First-principles data

AgY [No. 63] by r2SCAN => density 6.63 g/cm³, cohesive energy 3.79 eV/atom, states at Fermi level 0.883 per eV per atom
NiMn₅Si₆ [No. 4], double counting: fixed, bands: r2scan, kelvin: 600 by r2SCAN+DMFT at 600 K with a fixed double counting, paramagnetic => paramagnet's gap by DMFT 0.0 eV, paramagnet's largest lasting local moment along one axis by DMFT 0.65 μB
MnSr₃AsF₅ [No. 186] by r2SCAN+U => largest atomic moment 4.00 μB, magnetisation 0.00 T, lead of parallel spins over the best other order -80 meV per magnetic atom
strontium carbonate [No. 176] by r2SCAN => energy of formation -2.31 eV/atom; vs measured: SrCO3 (Pnma): formation enthalpy = -1218.4 kJ/mol (298 K)
In₄Fe₃MnO₁₂ [No. 187] by r2SCAN+U => net moment 0.00 μB/atom
Fe2PdSb6 [Pnnm], j: 0.7, double counting: fixed, kelvin: 600 by PBEsol+DMFT at 600 K with J = 0.7 eV and a fixed double counting => magnetic ions' share of the states at the poorer edge of the gap by DMFT, taken as 0 if there is no gap or a wide band sets it 0.00 %
VSbO₃ [No. 62] by r2SCAN+U => net moment 0.40 μB/atom
Ta₃InN₆ [No. 61] by r2SCAN => energy of formation -0.80 eV/atom
MoLiO₃ [No. 161] by r2SCAN => volume 10.2 Å³/atom
Cr₆GaCu₇O₁₄ [No. 148] by r2SCAN+U => gain of a spin spiral over the lowest collinear order 0.0 meV per magnetic atom, twist of the spin spiral 0 ° per nm, angle from collinear of the spiral's nearest spins that turn 0.00 °
Al5BiP4 [I-4] by r2SCAN+rVV10 => density 3.49 g/cm³, energy above competing phases 51 meV/atom, cohesive energy 4.08 eV/atom
Cu5MnSe5 [I-4m2] by r2SCAN+rVV10 => volume 18.5 Å³/atom
ReZrSi [No. 189] by the RPA on formation and cohesion (on r2SCAN's orbitals) (remark: from hcp Zr) => formation energy by the RPA -0.78 eV per atom
MoTaO₄ [No. 113] by a test of r2SCAN+U's magnetic order (no splitting calculated) (remark: not an altermagnet) => mean altermagnetic splitting in HSE06 0.000 eV
AlCo₂LaO₅ [No. 4] by HSE06 => net moment 0.00 μB/atom
ZrCr₂ZnSe₆ [No. 26] by r2SCAN+rVV10 (remark: the magnetic order is undecided) => net moment 0.60 μB/atom